Calculated properties

Task: estimate the r2SCAN+U result for orthorhombic TiVO4 (Pmc21, orthorhombic).
Answer: mean atomic volume 15.9 Å^3/atom

Task: estimate the HSE06 result for orthorhombic sodium fluoborate (NaBF4) (Pmn21, orthorhombic).
Answer: theoretical Eg 10.11 eV

Q: What does r2SCAN give for hexagonal YAgSn (P63mc, hexagonal)?
A: The shear modulus is 46 GPa and the Young's modulus of elasticity is 115 GPa.

Task: estimate the r2SCAN+rVV10 result for monoclinic molybdic oxide (MoO3) (P21/c, monoclinic).
Answer: bulk modulus B0 46 GPa